DFT results

a (111)-oriented P$_{4}$Pa$_{3}$ surface (I$\bar{4}$3d) was studied in r2SCAN, where its E$_{surf}$ equals 1.42 J/m^2.
F$_{4}$OZn$_{5}$ (I4$_{1}$/amd) was studied in r2SCAN, where its V/N equals 18.9 A^3/atom.
Within r2SCAN, AlF$_{6}$Ir (P2$_{1}$/c) is found to have a crystal density of 6.15 g/cm3, an energy above the convex hull of competing phases of 22 meV atom⁻¹ and a cohesive energy per atom of 4.68 eV atom⁻¹.
Within r2SCAN, La$_{6}$N$_{8}$U (Fm$\bar{3}$m) is found to have a ΔE$_{f}$ of -1.53 eV atom⁻¹.
Within HSE06, as a correction to r²SCAN+rVV10, the (20-1) surface of AlWO4 (C2/m) (against: TiO2) is found to have an ionization potential from the HSE06 hybrid functional of 7.80 eV and an EA (HSE06) of 5.45 eV.
As$_{2}$SSr$_{4}$ (I$\bar{4}$2d) was studied in r²SCAN+rVV10, where its shear modulus of elasticity equals 26 GPa and its modulus of elasticity in tension equals 65 GPa.
Within HSE06, Hf$_{2}$N$_{4}$Zr (I$\bar{4}$2d) is found to have a calculated energy gap of 1.77 eV.
Within HSE06, Li3Ga2N3 (P63mc) is found to have a magnetic moment per atom of 0.00 Bohr magnetons per atom.
Within HSE06, O$_{2}$SrTl$_{2}$ (R$\bar{3}$m) is found to have a ΔE$_{f}$ of -1.42 eV atom⁻¹.
Within r2SCAN, the (110) surface of Ni2RhGe3 (Cmmm) (no spin) is found to have an E$_{surf}$ of 1.43 J/m^2.
Hg2ZnTe3 (Cc) was studied in HSE06+D3, where its ΔE$_{f}$ equals -0.30 eV atom⁻¹.
AsHf$_{3}$S$_{3}$ (P6$_{3}$/m) was studied in r2SCAN, where its incompressibility equals 74 GPa.
Within r²SCAN+rVV10, AlB$_{2}$BiO$_{6}$ (R$\bar{3}$) is found to have a shear modulus of elasticity of 82 GPa and a modulus of elasticity in tension of 213 GPa.
a (115)-oriented Au$_{4}$Cu$_{2}$Pd$_{3}$Sn surface (Pmmm) was studied in r²SCAN+rVV10, where its E$_{vac}$ − E$_{F}$ equals 4.99 eV.
Within r²SCAN+rVV10, In$_{3}$LaTe$_{6}$ (P4/ncc) is found to have a crystal density of 5.79 g/cm3, an energy above the convex hull of competing phases of 48 meV atom⁻¹ and a cohesive energy per atom of 3.46 eV atom⁻¹.
BeMg$_{15}$S$_{16}$ (I$\bar{4}$3m) was studied in r²SCANh, where its ΔE$_{f}$ equals -1.63 eV atom⁻¹.
Mo$_{2}$N$_{3}$ (P6$_{3}$/mcm) was studied in r2SCAN, where its crystal density equals 7.06 g/cm3, its energy above the convex hull of competing phases equals 153 meV atom⁻¹, its cohesive energy per atom equals 5.49 eV atom⁻¹ and its DOS at E$_{F}$ equals 0.15 per eV per atom.
Within r2SCAN, Lu$_{3}$Nb$_{3}$O$_{16}$SnW (P2) is found to have a crystal density of 7.69 g/cm3, an energy above the convex hull of competing phases of 44 meV atom⁻¹ and a cohesive energy per atom of 6.74 eV atom⁻¹.
As$_{2}$BeO$_{6}$ (C2/c) was studied in r²SCAN+rVV10, where its crystal density equals 3.65 g/cm3, its energy above the convex hull of competing phases equals 43 meV atom⁻¹ and its cohesive energy per atom equals 4.61 eV atom⁻¹.
A neutral O vacancy in Li2Al2W3TeO16 (P2) was studied in r2SCAN, where its ΔM$_{tot}$ per vacancy equals 0.00 μ_B.
B$_{3}$NbO$_{7}$ (Cm) was studied in r2SCAN, where its crystal density equals 3.88 g/cm3 and its cohesive energy per atom equals 6.63 eV atom⁻¹.
CaMg$_{3}$O$_{4}$ (Cmmm) was studied in r²SCAN (on a learned potential's structures, which DFT didn't relax again where its forces were small, with any size correction from that potential's own relaxations), where its diffusion barrier of interstitial copper along the most favourable path equals 1.13 eV.
Within r2SCAN, Mg$_{2}$Se$_{8}$Sn$_{2}$Ti (P2$_{1}$2$_{1}$2$_{1}$) is found to have a magnetic moment per atom of 0.00 Bohr magnetons per atom.
BCdInO$_{4}$ (Pnma) was studied in HSE06, where its calculated direct gap E$_{g}$^dir equals 3.48 eV and its bandgap calculated with spin–orbit coupling (SOC) equals 3.48 eV.
Within RPBE, a (010)-oriented CeNi$_{4}$Si surface (Cmmm) (remark: on the CeSi side of (010), nearest to Si) is found to have an E$_{a}$(N$_{2}$(g) dissociative adsorption, RPBE) of 0.47 eV, a dissociation barrier of adsorbed N$_{2}$ (RPBE) of 0.58 eV, a N$_{2}$ dissociation TS energy (RPBE) of 0.47 eV and a dissociative chemisorption energy of N$_{2}$ with fragments on neighbouring sites at the RPBE level of -1.36 eV.
Within r2SCAN, IrOs$_{3}$Si$_{4}$ (R3) (remark: the magnetic order is undecided) is found to have a magnetic moment per atom of 0.11 Bohr magnetons per atom.
Within r2SCAN, the (001) surface of ditantalum silicide (Ta$_{2}$Si) (I4/mcm) is found to have an E$_{surf}$ of 2.81 J/m^2.
Al$_{3}$GaIn$_{4}$P$_{8}$ (P1) was studied in r²SCAN+rVV10, where its ΔE$_{f}$ equals -0.51 eV atom⁻¹.
Ga$_{3}$VZn$_{3}$ (R$\bar{3}$m) was studied in RPA on RPBE's orbitals, for r²SCAN's lowest face, where its RPA surface energy equals 1.16 J/m^2.
Within r2SCAN, the (10-10) surface of AgAu2 (P-3m1) is found to have an E$_{surf}$ of 1.01 J/m^2.
a (112)-oriented BaInPdPtTl surface (P4/nmm) was studied in r2SCAN, where its E$_{surf}$ equals 0.69 J/m^2.
a (001)-oriented needle-like strontium hafnium selenide surface was studied in r²SCAN+rVV10, where its E$_{surf}$ equals 0.70 J/m^2.